Simulation summary

## HfO2 (space group Pca2_1), Ta at the Hf position (TaHf), charge -1, spin 1, about C1 symmetry, nucleus: O with 2 Hf at 2.01 to 2.07 Å and 1 Ta at 2.18 Å, 2.18 Å from the atom with the most spin
r2SCAN on HSE06 geometries results
remark: the electron may be partly the host's own; in a test radical the isotropic part was over 25% off the all-electron value
¹⁷O hyperfine coupling (Axx + Ayy + Azz)/3: -2.81 MHz
axial component of the ¹⁷O hyperfine tensor, (A∥ − A_iso)/2: 1.15 MHz

## monoclinic ZrO2 (space group P2_1/c), Mo at the Zr position (MoZr), charge 0, spin 1, about C1 symmetry, nucleus: O with 1 Mo at 2.05 Å and 2 Zr at 2.06 to 2.13 Å, 2.05 Å from the atom with the most spin
PBEsol on HSE06 geometries results
¹⁷O hyperfine coupling (Axx + Ayy + Azz)/3: 2.74 MHz
axial component of the ¹⁷O hyperfine tensor, (A∥ − A_iso)/2: -2.89 MHz
¹⁷O nuclear quadrupole coupling e²Qq/h: -2.74 MHz
Voronoi atomic spin population ρ: 0.083 electrons

## corundum (Al2O3), Si–Y defect pair (SiAl–YAl), charge 0, spin 1/2, about C3 symmetry, nucleus: O with 2 Al at 1.77 to 1.79 Å and 1 Y at 2.17 Å, 2.35 Å from the atom with the most spin, mean of 3 alike
DD-PBE0 on HSE06 geometries results
remark: this charge is never the stable one
¹⁷O hyperfine coupling (Axx + Ayy + Azz)/3: -85.0 MHz
axial component of the ¹⁷O hyperfine tensor, (A∥ − A_iso)/2: -15.7 MHz
¹⁷O nuclear quadrupole coupling e²Qq/h: -3.19 MHz
Voronoi atomic spin population ρ: 0.106 electrons